Formula; Symmetry; Case; Functional; Calculated VBM–CBM gap [eV]; lab value
ferroelectric orthorhombic HfO2; -; +1% uniaxial strain along [100]; CAM-B3LYP; 9.28; unstrained HfO2 (amorphous): band gap 5.7 eV (electron energy loss spectroscopy)
BiCdCs; P4/nmm; -; BEEF-vdW; 0.00; -
Ca2Na2AsP; P-4m2; -; LDA; 1.58; -
Zn2GeSiSb4; I-4; -; HSE06; 0.74; -
WNbCN; Amm2; -; HISS; 0.00; -
ZnCuZrSc; P4mm; on the lattice of ScZrAuZn; PBEsol+SOC; 0.00; -
F; Fmmm; at 2 GPa; rVV10; 1.37; -
NiGe3Se2Te2; Cm; -; LDA; 0.00; -